Simulation summary

Q: What does PBEsol ΔSCF on r2SCAN+rVV10 geometries give for an N atom (in C2H6NSb; bonded to 2 C and Sb) of the adsorbed product of the step O-H* + O-Sb(NMe2)2* → (O)2Sb(NMe2)* + HNMe2 (earlier: Sb(NMe2)3 binds at O-H and loses NMe2 as HNMe2) on non-crystalline SiO2 carrying 4.1 OH per nm² of surface (adsorption density 0.69 nm⁻²) (remark: its lab check passed, but had no case like this; one small patch, and a learned potential made the glass; the surface is metastable, as it has a lower form; the product may have lower forms; less sure, as electrons probably drifted into a level that the hole pulls down)?
A: The core-level N 1s binding energy (from the vacuum level of the adsorbate-free surface, calibrated to one measured line) is 404.04 eV.

Task: estimate the PBEsol ΔSCF on r2SCAN+rVV10 geometries result for an N atom (in C12H33HfN4; bonded to 2 C and Hf; one of 2 alike) of reacted Hf(NEtMe)4 (turned into C12H33HfN4 (with H from the slab, on Hf and O)) on hydroxylated m-HfO2(-111) termination (per nm²: 2.3 terminal OH, 2.3 μ-OH, 2.3 H2O) (adsorption density 0.76 nm⁻²) (remark: its lab check passed, but had no case like this; other products may be lower).
Answer: core-level N 1s binding energy (from the vacuum level of the adsorbate-free surface, calibrated to one measured line) 402.46 eV

Q: What does r2SCAN ΔSCF on r2SCAN+rVV10 geometries give for an N atom (bonded to N, and to Ta of the surface) of intact adsorbed N2 on TaN(100) (cubic, clean, distorted) (adsorption density 0.65 nm⁻²) (remark: its lab check passed, but had no case like this; the thin slab distorts; the surface is metastable, as it has a lower form; the slab is probably too thin, so it may be 0.4 eV off)?
A: The core-level N 1s binding energy (from the Fermi level, calibrated to one measured line) is 397.98 eV, the core-level N 1s binding-energy shift (relative to the substrate's own line) is -0.45 eV, the initial-state part of the N 1s shift (relative to the substrate's own line) is -0.15 eV and the final-state (screening) part of the N 1s shift (relative to the substrate's own line) is -0.30 eV.

Task: estimate the r2SCAN ΔSCF on r2SCAN+rVV10 geometries result for a surface N atom (bonded to 2 H and Si, and to Hf of the adsorbate; donating an H bond to N; 0.1 Å below the adsorbate-free surface's top heavy atom; one of 3 alike) beside the adsorbed product of the step Hf-N-H* + Si2Cl6 → Hf-N-Si(SiCl3)Cl2* + HCl (earlier: HfCl4 binds at N-H and loses Cl as HCl, then NH3 replaces the grafted group's Cl with NH2, releasing HCl (three times); SiCl3 = trichlorosilyl) on (0001)-oriented β-Si3N4 with surface concentrations of 6.0 × 10¹⁴ NH2/cm² and 6.0 × 10¹⁴ NH/cm² (adsorption density 0.67 nm⁻²) (remark: its lab check passed, but had no case like this; the product may have lower forms).
Answer: core-level N 1s binding energy (from the vacuum level of the adsorbate-free surface, calibrated to one measured line) 402.42 eV, core-level N 1s binding-energy shift (relative to the substrate's own line) 2.00 eV, initial-state part of the N 1s shift (relative to the substrate's own line) 1.38 eV and final-state (screening) part of the N 1s shift (relative to the substrate's own line) 0.62 eV

Q: What does PBEsol ΔSCF on r2SCAN+rVV10 geometries give for a surface N atom (bonded to 3 Ti, and to Ti of the adsorbate; level with the adsorbate-free surface's top heavy atom) beside the adsorbed product of the step N-Ti(NEtMe)3* + NH3 → N-Ti(NH2)(NEtMe)2* + HNEtMe (earlier: Ti(NEtMe)4 binds at N-H and loses NEtMe as HNEtMe) on NH/TiN(111) (1 ML, bulk-continuation N sites) (adsorption density 1.08 nm⁻²) (remark: its lab check passed, but had no case like this; an idealized termination; the product may have lower forms)?
A: The core-level N 1s binding energy (from the Fermi level, calibrated to one measured line) is 396.15 eV and the core-level N 1s binding-energy shift (relative to the substrate's own line) is -1.29 eV.